With DFT (r2SCAN), we obtain for RhPt₂Zn (space group Cmmm, #65) (remark: without LO-TO splitting) a maximum zone-center phonon frequency (no LO-TO splitting) of 227 cm⁻¹.

With hybrid DFT (HSE06), we obtain for Mg₂LaHgP₃ (space group P6₃/mmc, #194) (remark: without LO-TO splitting) a maximum zone-center phonon frequency (no LO-TO splitting) of 396 cm⁻¹.

Calculations on Ti₄GaSi (space group I422, #97) with hybrid DFT (HSE06) (remark: without LO-TO splitting) yield a maximum zone-center phonon frequency (no LO-TO splitting) of 406 cm⁻¹.

With DFT (PBEsol), we obtain for In₂Ga₂SbAs₃ (space group R3m, #160) (remark: without LO-TO splitting) a maximum zone-center phonon frequency (no LO-TO splitting) of 251 cm⁻¹.